First-principles data

Task: estimate the DFT (r2SCAN) result for LuWO<sub>4</sub>Cl (P-1, no. 2).
Answer: frequency of the highest polar LO mode 1008 cm⁻¹

Task: estimate the r²SCAN and r²SCAN+rVV10 result for Ag2CdSiTe2Se2 (C2).
Answer: frequency of the highest polar LO mode 413 cm⁻¹